DFT results

Calculations on AgCdGaS3 (Cm) with r2SCAN meta-GGA yield a mass density of 4.68 g/cm³, a formation energy ΔEcp relative to the most competing phases of 29 meV atom⁻¹ and an atomization energy per atom of 3.26 eV/atom.

With r2SCAN meta-GGA, we obtain for zirconium nitride (Zr₆N₅) (No. 12) a mass density of 7.06 g/cm³, a formation energy ΔEcp relative to the most competing phases of 0 meV atom⁻¹, an atomization energy per atom of 7.08 eV/atom and a Fermi-level density of states of 0.38 per eV per atom.

With r2SCAN+rVV10, we obtain for thorium selenide (Th₂Se₅) (No. 60) a mass density of 8.35 g/cm³, a formation energy ΔEcp relative to the most competing phases of -31 meV atom⁻¹ and an atomization energy per atom of 5.54 eV/atom. Experimentally, ThSe2.5 (alloy, tetragonal) has a density of 8.34 g/cm³ (X-ray).

Calculations on NaSb (P21/c) with r2SCAN meta-GGA yield a mass density of 4.03 g/cm³, a formation energy ΔEcp relative to the most competing phases of -29 meV atom⁻¹ and an atomization energy per atom of 2.27 eV/atom. When NaSb (P21/c) is measured, the density is 4.03 g/cm³ (X-ray).

Calculations on CaZrAs2 (R-3m) with r2SCAN meta-GGA yield a mass density of 5.05 g/cm³, a formation energy ΔEcp relative to the most competing phases of -97 meV atom⁻¹, an atomization energy per atom of 4.79 eV/atom and a Fermi-level density of states of 0.12 per eV per atom.

With r2SCAN meta-GGA, we obtain for intermetallic Y₄Pt₃Ga (No. 25) a mass density of 9.33 g/cm³, a formation energy ΔEcp relative to the most competing phases of 17 meV atom⁻¹ and a Fermi-level density of states of 0.66 per eV per atom.

Calculations on epsilon1-Cu₃Ge with r2SCAN meta-GGA yield a mass density of 8.84 g/cm³, a formation energy ΔEcp relative to the most competing phases of 15 meV atom⁻¹, an atomization energy per atom of 3.88 eV/atom and a Fermi-level density of states of 0.26 per eV per atom.

Calculations on bismuth tin oxide (Bi₂SnO₅) (No. 62) with r2SCAN+rVV10 yield a mass density of 8.57 g/cm³, a formation energy ΔEcp relative to the most competing phases of 90 meV atom⁻¹ and an atomization energy per atom of 4.36 eV/atom.

With r2SCAN+rVV10, we obtain for SnP₂Se₃S₃ (No. 146) a mass density of 3.87 g/cm³, a formation energy ΔEcp relative to the most competing phases of 8 meV atom⁻¹ and an atomization energy per atom of 3.39 eV/atom.

With r2SCAN meta-GGA, we obtain for intermetallic Fe₅Ir₃ (No. 123) a mass density of 13.45 g/cm³, a formation energy ΔEcp relative to the most competing phases of 13 meV atom⁻¹, an atomization energy per atom of 5.76 eV/atom and a Fermi-level density of states of 0.28 per eV per atom.

With r2SCAN meta-GGA, we obtain for intermetallic Fe₁₃Rh₃ (No. 123) a mass density of 8.68 g/cm³, a formation energy ΔEcp relative to the most competing phases of 5 meV atom⁻¹, an atomization energy per atom of 4.93 eV/atom and a Fermi-level density of states of 0.39 per eV per atom.

With r2SCAN+D4, we obtain for SbAs₃Te₆ (No. 11) a mass density of 5.84 g/cm³ and a formation energy ΔEcp relative to the most competing phases of 29 meV atom⁻¹.

Calculations on intermetallic Na₂Mg₅Ga₃ (No. 139) with r2SCAN meta-GGA yield a mass density of 2.76 g/cm³, a formation energy ΔEcp relative to the most competing phases of 49 meV atom⁻¹, an atomization energy per atom of 2.01 eV/atom and a Fermi-level density of states of 0.30 per eV per atom.

Calculations on Fe6BP (C2) with r2SCAN meta-GGA yield a mass density of 7.33 g/cm³, a formation energy ΔEcp relative to the most competing phases of 21 meV atom⁻¹, an atomization energy per atom of 4.90 eV/atom and a Fermi-level density of states of 0.53 per eV per atom.

With r2SCAN+U, we obtain for K5V3F14 (P4/mnc) a mass density of 3.03 g/cm³ and a formation energy ΔEcp relative to the most competing phases of -7 meV atom⁻¹.

With r2SCAN meta-GGA, we obtain for intermetallic Mg₅Ag₂ (No. 72) a mass density of 3.95 g/cm³, a formation energy ΔEcp relative to the most competing phases of 30 meV atom⁻¹, an atomization energy per atom of 2.16 eV/atom and a Fermi-level density of states of 0.35 per eV per atom.

With r2SCAN meta-GGA, we obtain for intermetallic NbMo (No. 221) a mass density of 9.40 g/cm³, a formation energy ΔEcp relative to the most competing phases of -2 meV atom⁻¹, an atomization energy per atom of 6.16 eV/atom and a Fermi-level density of states of 0.55 per eV per atom.

Calculations on intermetallic ScRu₃Al₂ (No. 65) with DFT (PBEsol) yield a mass density of 7.89 g/cm³, a formation energy ΔEcp relative to the most competing phases of 6 meV atom⁻¹ and a Fermi-level density of states of 0.99 per eV per atom.

With r2SCAN meta-GGA, we obtain for intermetallic Ho₆Cu₁₆Al₇ (No. 225) a mass density of 8.03 g/cm³, a formation energy ΔEcp relative to the most competing phases of -6 meV atom⁻¹ and a Fermi-level density of states of 0.46 per eV per atom.

With r2SCAN meta-GGA, we obtain for BiBO₃ (No. 14) a mass density of 6.77 g/cm³, a formation energy ΔEcp relative to the most competing phases of 0 meV atom⁻¹ and an atomization energy per atom of 5.38 eV/atom.

Calculations on calcium tin telluride (CaSn₄Te₅) (No. 139) with r2SCAN+rVV10 yield a mass density of 6.00 g/cm³, a formation energy ΔEcp relative to the most competing phases of 10 meV atom⁻¹ and an atomization energy per atom of 3.46 eV/atom.

With r2SCAN meta-GGA, we obtain for lanthanum indium niobium oxide (La₆In₁₁NbO₂₈) (No. 5) a mass density of 6.32 g/cm³, a formation energy ΔEcp relative to the most competing phases of 122 meV atom⁻¹ and an atomization energy per atom of 5.41 eV/atom.

With r2SCAN+rVV10, we obtain for rubidium indium sulfide (RbIn₃S₅) (No. 10) a mass density of 4.44 g/cm³, a formation energy ΔEcp relative to the most competing phases of -7 meV atom⁻¹ and an atomization energy per atom of 3.66 eV/atom.

Calculations on Ga2Al2SnSb2Se (Fmm2) with r2SCAN+rVV10 yield a mass density of 4.75 g/cm³, a formation energy ΔEcp relative to the most competing phases of 80 meV atom⁻¹ and an atomization energy per atom of 3.41 eV/atom.